First-principles data

rutile (001) TiO2/GeO2 SL, 3 and 1 cation planes in turn, stress-free / GGA-PBEsol (remark: not checked against measurements) / energy relative to 0.75 rutile TiO2 + 0.25 rutile GeO2 57.9 meV per formula unit
Ta2Si (space group I4/mcm), off-center N on Si's site / r2SCAN + defect scattering theory (remark: not checked against measurements; spin-orbit coupling would change it) / residual resistivity in the dilute limit (averaged over directions) 37.4 μΩ cm per at.% / residual resistivity in the dilute limit (along a) 42.6 μΩ cm per at.% / residual resistivity in the dilute limit (along c) 27.1 μΩ cm per at.%